Simulation summary

tetragonal Pu4O4ICl3 [I4mm, #107] was studied in GGA-PBEsol, where its E_f equals -2.7 eV/atom.
A neutral P antisite on the Ca site in tetragonal Rh4CaP3 [P4/mmm, #123] (supercell of 32 atoms) was studied in SCAN, where its density of states N(E) averaged over approximately EF ± 0.4 eV equals 0.363 states/eV per atom.
orthorhombic AlAu [Pnma, #62] was studied in PBEsol+D3(BJ), where its density of states N(E) averaged over approximately EF ± 0.4 eV equals 0.237 states/eV per atom.
Within r²SCAN, the (001) monoclinic Ag5AuY6 surface [P2/m, #10] (film thickness 15.2 Å) is found to have an E_vac − EF of 3.4 eV.